Computed values

According to r²SCAN+rVV10, rubidium barium indium phosphide (RbBaInP2) in No. 12 has an electron effective mass along [010] of 0.18 m_e, a mn* at 12° to the bc-plane normal of 0.23 m_e and an effective mass of electrons at an angle of 12° to the crystallographic c axis of 0.35 m_e.

At the r²SCAN+rVV10 level, KCuBr2F in No. 11 shows an electron effective mass along [010] of 2.5 m_e, a me* along [101] of 12 m_e and an electron effective mass along an axis tilted 10 degrees from [10−1] of 30 m_e.

At the r²SCAN+rVV10 level, PbAcO2Cl in No. 107 shows a me* in the ab plane of 0.34 m_e and a c-axis electron effective mass of 3.1 m_e.

At the r²SCAN+U level, iron tantalum oxide (FeTaO4) in No. 30 shows an electron effective mass along [010] of 4.6 m_e and an electron effective mass along [100] of 21 m_e.